Calculated properties

Q: What does DFT (r2SCAN) give for the (211) surface of Fe5Ge2B in I4/mcm?
A: The E_vac − EF is 4.32 eV.

Task: estimate the r2SCAN, Reuss's bound at 300 K result for zinc-blende BeSe in F-43m.
Answer: Reuss bulk modulus KR at room temperature (r2SCAN) 76.7 GPa
Experimentally, it has a bulk modulus of 92.2 GPa.

Task: estimate the r2SCAN+rVV10 result for the GaSb₂Te₄ (0001) surface in R-3m, No. 166.
Answer: E_vac − EF 4.75 eV

Q: What does r2SCANh give for CuAlGeSe₄ in I-4, No. 82?
A: The calculated smallest direct gap is 2.10 eV, the bandgap calculated with spin–orbit coupling (SOC) is 1.97 eV, the calculated density is 4.87 g/cm^3 and the energy relative to competing phases is 2 meV/atom.
In the lab, CuAlGeSe4 (tetragonal) shows a band gap of 2.25 eV and a density of 4.76 g/cm³ (X-ray density).

Q: What does DFT (r2SCAN) give for the intermetallic Mg₅Ag (0 0 1) surface in Amm2, No. 38?
A: The γ_surf is 0.72 J/m^2.

Task: estimate the DFT (r2SCAN) result for CaIr₂O₆ (calcium iridium oxide) in P-31m, No. 162.
Answer: bulk modulus B0 111 GPa

Q: What does DFT (r2SCAN) give for β-bismuth tantalate?
A: The magnetization M is 0.00 Bohr magnetons per atom.

Q: What does DFT (r2SCAN) give for perovskite scandium chromite?
A: The calculated density is 4.85 g/cm^3, the energy relative to competing phases is 22 meV/atom and the cohesive energy is 6.34 eV atom⁻¹.

Task: estimate the Boltzmann equation in r2SCAN, with Pt's mass set to 95.6 result for NiPtF₆ (nickel platinum fluoride) in R-3, No. 148 (temperature: 300, mass of: Pt, mass: 95.6) (remark: without scattering by spins).
Answer: r2SCAN lattice thermal conductivity κ_lat in the b direction at room temperature from the Boltzmann transport equation with one element's mass altered 10.78 W m-1 K-1 and phonon thermal conductivity in the c direction at room temperature from the BTE with r2SCAN force constants and one element assigned a different mass 15.73 W m-1 K-1

Task: estimate the Boltzmann equation in the hybrid HSE06, with Ba's mass set to 40 result for BaCr2O4 in Pmmn (temperature: 300, mass of: Ba, mass: 40.0) (remark: without scattering by spins).
Answer: lattice thermal conductivity along the b axis at room temperature from the Boltzmann transport equation in HSE06 with the atomic mass of one element changed 8.73 W m-1 K-1 and c-axis lattice thermal conductivity κl at room temperature from Boltzmann transport with the HSE06 hybrid functional and a modified mass for one element 23.44 W m-1 K-1

Task: estimate the hybrid DFT (HSE06) result for SnGe₂O₆ in C2/c, No. 15.
Answer: calculated smallest direct gap 4.39 eV

Q: What does DFT (r2SCAN) give for Nb₃AlC₂ (niobium aluminum carbide) in P6₃/mmc, No. 194?
A: The bulk modulus B0 is 213 GPa.